Calculated properties

According to r2SCAN on HSE06 geometries, Mn on Ga's site next to Sn on Ga's site in wurtzite GaN in P63mc (charge 0, spin 5/2, about C1 symmetry, nucleus: Ga with 4 N at 1.90 to 1.98 Å, 3.23 Å from the atom with the most spin, the lower in isotropic coupling's size of 2 such) (remark: the isotropic part lacks core polarization; in a test radical the isotropic part was over 25% off the all-electron value) has an A_iso(⁶⁹Ga) of 11.3 MHz and a ⁶⁹Ga anisotropic hyperfine parameter b (A∥ = a + 2b) of 0.67 MHz.

At the HSE level, a carbon atom occupying an oxygen lattice site paired with a sulfur atom occupying an oxygen lattice site in β-Ga2O3 (charge +1, spin 1/2, on the O site with 3 Ga at a mean 1.91 Å and the O site with 3 Ga at a mean 1.91 Å, about C1 symmetry, nucleus: Ga with 3 O at 1.80 to 1.82 Å and 1 S at 2.23 Å, 3.14 Å from the atom with the most spin) (remark: this charge is never the stable one; the isotropic part lacks core polarization) shows an A_iso(⁶⁹Ga) of 35.3 MHz and a ⁶⁹Ga anisotropic hyperfine parameter b (A∥ = a + 2b) of 3.37 MHz.